Simulation summary

1. tetragonal AlGa₂N₃ (space group I4̄m2): RPBE volume 11.9 A^3/atom